Simulation summary

Q: What does DFT (PBE) give for a sheet of WO2?
A: The VBM depth below vacuum is 6.67 eV.

Task: estimate the DFT (PBEsol) result for Cd₂SnSiO₆ in R3 (ε_biax = -2.4% in the (10-10) plane).
Answer: average volume per atom 11.4 Å^3/atom

Q: What does DFT-LDA give for ZrRuN2 in R-3m?
A: The calculated minimum direct energy gap is 0.624 eV.

Task: estimate the PBE+D3(BJ) result for ZrSeTe in R3m.
Answer: mean Fermi speed 2.274 10⁵ m/s

Task: estimate the r2SCAN meta-GGA result for potassium lanthanum tin oxide (KLaSn₂O₆) in I-42m (remark: doubtful: it includes the strain energy of another functional's geometry).
Answer: heat of formation -2.41 eV/atom

Task: estimate the GLLB-SC result for defect chalcopyrite HgGa2S4 in I-4 (+1% biaxial strain in the (001) plane).
Answer: calculated minimum direct energy gap 2.946 eV
Measurements on unstrained HgGa2S4 (I-4) find a smallest direct gap of 2.84 eV.

Task: estimate the r2SCAN meta-GGA result for V₄C₃N in Pm-3m.
Answer: DOS near E_F (about ±0.2 eV) 0.574 states/eV per atom

Q: What does PET-MAD-S 1.6 (machine-learned potential) give for titanium niobium nitride (Ti₃Nb₂N₅) in Immm (ε_biax = +2% in the (001) plane)?
A: The average volume per atom is 10.2 Å^3/atom.

Task: estimate the PET-OMat-S (machine-learned potential) result for hafnium tungsten carbide (Hf₃W₃C₅) in Cm (ε_biax = +0.5% in the (001) plane).
Answer: average volume per atom 12.4 Å^3/atom

Task: estimate the DFT (PBEsol) result for rhombohedral BiAlO₃ (uniaxial strain ε = +1.2% along [0001]).
Answer: calculated minimum direct energy gap 2.963 eV

Q: What does DFT (PBE) give for SrHfMo2P6 in Pma2 (+1.5% biaxial strain in the (001) plane)?
A: The DOS near E_F (about ±0.4 eV) is 0.419 states/eV per atom.

Q: What does DFT (PBE) give for InAl₃P₂As₂ in Pmm2 (under biaxial strain of +3% in the (010) plane, other dimensions fixed)?
A: The m_e* is 0.12 m_0.

Task: estimate the DFT (PBEsol) result for α-LiAlO2 in R-3m.
Answer: lowest optical phonon frequency at Γ (imaginary shown as negative) 251.8 1/cm

Q: What does DFT (PBEsol) give for indium gallium arsenide (InGa₄As₅) in I-4m2 (ε_biax = -1% in the (110) plane)?
A: The elastic strain energy is 1.697 meV/atom and the average in-plane normal stress (+ tensile, − compressive) is -1.085 GPa.

Task: estimate the r2SCAN meta-GGA result for InVCSn in P3m1 (P = 2 GPa).
Answer: DOS near E_F (about ±0.2 eV) 0.526 states/eV per atom, mean Fermi speed 4.023 10⁵ m/s, spin polarization P close to the Fermi level 28.58 % and maximum local spin moment 1.640 μ_B

Task: estimate the DFT (PBE) result for ullmannite (nickel antimonide sulfide).
Answer: DOS near E_F (about ±0.4 eV) 0.434 states/eV per atom

Q: What does DFT (PBE) give for Cs₂Zn₂Cl₃Br₃ in P-6m2 (ε_biax = +2.4% in the (10-10) plane)?
A: The lattice parameter c is 6.499 Å, the theoretical density is 3.729 g/cc, the average nearest-neighbor distance is 2.808 Å, the distance from zinc to the closest atom in its first coordination shell is 2.497 Å, the maximum distance from Zn to its first-shell neighbors is 2.674 Å and the out-of-plane strain ε_⊥ for the (10-10) orientation is -1.356 %.

Task: estimate the DFT (PBEsol) result for intermetallic Co₂PdFe in P2₁/m.
Answer: average volume per atom 11.8 Å^3/atom

Q: What does DFT (PBEsol) give for Li₄TeO₅ in P-1 (ε_biax = -1.5% in the (010) plane)?
A: The m_e* is 0.67 m_0.

Q: What does MEAM (force field) give for MnFeCo2 in P4/mmm (remark: without LO-TO splitting)?
A: The highest optical phonon frequency at Γ is 283 1/cm.

Task: estimate the r2SCAN meta-GGA result for Mg₄SnGeSi₂N₈ in P1.
Answer: m_e* 0.31 m_0

Task: estimate the DFT (PBE) result for intermetallic Fe₆PtPd₅ in P4/mmm (uniaxial strain ε = -2.4% along [100]).
Answer: lattice parameter c 22.91 Å, theoretical density 10.75 g/cc, average nearest-neighbor distance 2.643 Å, distance from platinum to the closest atom in its first coordination shell 2.643 Å, maximum distance from Pt to its first-shell neighbors 2.710 Å and strain averaged over the two transverse directions 0.589 %

Task: estimate the DFT (PBE) result for In4AlGa3P6As2 in Pm (-0.8% biaxial strain in the (001) plane).
Answer: average volume per atom 24.0 Å^3/atom

Task: estimate the B3LYP result for CdZnTe2 in P3m1.
Answer: calculated band gap 1.87 eV

Task: estimate the PET-OMAD-S (machine-learned potential) result for YScGa2N4 in P4/mmm.
Answer: heat of formation -0.90 eV/atom

Q: What does MS2 give for CuAl2-type chromium diantimonide in I4/mcm (collinear AFM, moments changing sign from one (001) plane to the next) (remark: doubtful: it includes the strain energy of another functional's geometry)?
A: The total energy with respect to the ferromagnetically initialized calculation is 144.4 meV per Cr atom.

Q: What does DFT (PBE) give for half-Heusler NiMnSb in F-43m (uniaxial strain ε = -1.2% along [001])?
A: The magnetic moment is 1.33 μB per atom.
In the lab, unstrained NiMnSb (C1b, F-43m) shows a saturation moment per atom of 1.28 μB.

Q: What does HSE06 hybrid DFT give for Te₃O₅Se₄ in Amm2?
A: The calculated band gap is 0.00 eV.

Task: estimate the DFT-LDA result for InGaAsP in R3m.
Answer: heat of formation -0.23 eV/atom

Q: What does SevenNet-l3i5 (machine-learned potential) give for Nb₂GeC (niobium germanium carbide) in P3m1?
A: The heat of formation is 0.02 eV/atom.

Q: What does DFT (PBEsol) give for intermetallic MgAg₂ in Cmcm (P = 4 GPa)?
A: The average volume per atom is 16.5 Å^3/atom.

Q: What does DFT (PBEsol) give for B₂SbN in P-4m2?
A: The DOS near E_F (about ±0.2 eV) is 0.349 states/eV per atom and the mean Fermi speed is 6.348 10⁵ m/s.